DFT-HSE06 gives Ir at the Al position (IrAl) in monoclinic WAlO4 (space group C2/m, No. 12) (site fraction 1/8) a theoretical maximum gap around the Fermi energy of 1.914 eV and a theoretical energy gap between occupied and unoccupied states of 1.914 eV.
DFT-HSE06 gives orthorhombic Pd4Ge (space group Cmmm, No. 65) (remark: doubtful: it includes the strain energy of another functional's geometry) a heat of formation of -0.49 eV atom⁻¹.
DFT-r2SCAN predicts that a neutral Rh antisite on the Pd site (RhPd) in monoclinic Y3RhPd2In2Sn (space group Cm, No. 8) (27 atoms/cell) has an avg. 1NN radial relaxation around the defect (+ outward, − inward) of -0.034 Å and a maximum displacement of a host atom from its unrelaxed position of 0.060 Å.
DFT-r2SCAN gives a neutral Cu-site vacancy (VCu) (3-fold site) in orthorhombic Ca2LaCu4Si4 (space group Immm, No. 71) (33-atom cell, μ_i = μ_i(pure element)) an E_form of 1.21 eV.
DFT-r2SCAN predicts that a neutral As vacancy (next to 4 Ga) in InGa2AsSb2 (space group Pm) (24-atom cell, from the pure elements) has an E_form of 2.97 eV.
rVV10 gives trigonal HfSnPtS6 (space group P312, No. 149) a hole effective mass (harmonic mean over directions) of 0.739 m_0, an elastic tensor component C11 of 72.55 GPa, an elastic tensor component C12 of 74.36 GPa, an elastic tensor component C13 of 16.25 GPa and an elastic tensor component C33 of 32.54 GPa.
HSEsol gives a (101)-oriented tetragonal Pt4NiAu surface (space group P4/mmm, No. 123) (10.7 Å slab) a net magnetization of 0.34 Bohr magnetons per atom.
PET-MAD-S 1.6 (machine-learned potential) gives La3Pt2AuIn3 (space group P-62m) a V/N of 24.3 Å3/atom.
DFT-HSE06 gives a neutral vanadium-site vacancy (v(V)) (site 2 of 2) in rhombohedral V2CrGaO6 (space group R3, No. 146) (40-atom cell, μ_i = μ_i(pure element)) (remark: doubtful: it includes the strain energy of another functional's geometry) an E_form of 5.61 eV.
DFT-r2SCAN predicts that monoclinic HfS2Cl2 (space group C2/m, No. 12) (remark: doubtful) has an effective mass of electrons of 1.21 m_0.
DFT-PBEsol gives a (001)-oriented tetragonal Cs2TlVSe4 surface (space group I-42m, No. 121) (11.5 Å slab) an ionization potential (IP) of 4.92 eV.
DFT-HSE06 predicts that monoclinic ScInGaN3 (space group Cc, No. 9) has a theoretical maximum gap around the Fermi energy of 3.325 eV and a theoretical energy gap between occupied and unoccupied states of 3.325 eV.
SG4 gives Au substituting for Ti in Ti3AlC (space group C2/m) (1 in 21) a DOS within ~0.4 eV of E_F of 0.703 states/eV per atom.
DFT (LDA) predicts that a neutral I antisite on the Pb site (IPb) in rhombohedral BaPb2I6 (space group R-3m, No. 166) (36 atoms/cell) has a net μ_spin per cell of 1 Bohr magnetons and a largest atomic spin magnetic moment of 0.202 Bohr magnetons.
OFR2 gives a neutral Cu-site vacancy (VCu) (13-fold site) in tetragonal HfTi3Cu2 (space group P4mm, No. 99) (24 atoms/cell) a DOS within ~0.4 eV of E_F of 0.768 states/eV per atom.
DFT (LDA) gives a (100)-oriented tetragonal YMnFeSi2 surface (space group I-4m2, No. 119) (7.7 Å slab) an E_vac − E_F of 4.41 eV.
DFT-PBEsol gives a neutral Ta-site vacancy (VTa) (site 2 of 3) in monoclinic Ta6Nb2CN3 (space group P2/m, No. 10) (24-atom cell, μ_i = μ_i(pure element)) an E_form of 3.03 eV.
SCAN gives a neutral As-site vacancy (VAs) (site 2 of 3) in monoclinic Al6PAs3Sb2 (space group Pm, No. 6) (24 atoms/cell) (remark: doubtful) a net μ_spin per cell of 0.333 Bohr magnetons and a largest atomic spin magnetic moment of 0.030 Bohr magnetons.
HISS predicts that a (010)-oriented monoclinic Sr2ZrSnO6 surface (space group P21/c, No. 14) (11.5 Å slab) has an ionization potential (IP) of 7.55 eV.
BEEF-vdW predicts that Ag at the Cu position (AgCu) in cubic Cu3N (space group Pm-3m, No. 221) (site fraction 1/24) (remark: doubtful: it includes the strain energy of another functional's geometry) has a ΔE_sub of 0.72 eV.
DFT-HSE06 predicts that Sb substituting for S (site 4 of 4) in CsCrP2S7 (space group C2) (1 in 28) (remark: doubtful) has a theoretical maximum gap around the Fermi energy of 1.823 eV, a theoretical energy gap between occupied and unoccupied states of 1.823 eV, a net μ_spin per cell of 11 Bohr magnetons and a largest atomic spin magnetic moment of 3.161 Bohr magnetons.
DFT-HSE06 predicts that cubic Sc3Ru3ZnGa8 (space group Pm-3m, No. 221) (distant pair) has a DOS within ~0.4 eV of E_F of 0.312 states/eV per atom.
DFT-HSE06 predicts that Ga at the Sc position (GaSc) in triclinic ScInF4 (space group P-1, No. 2) (site fraction 1/6) has a ΔE_sub of 5.55 eV.
DFT-r2SCAN gives monoclinic LaLu3Co2Sn5 (space group Cm, No. 8) a heat of formation of -0.53 eV atom⁻¹.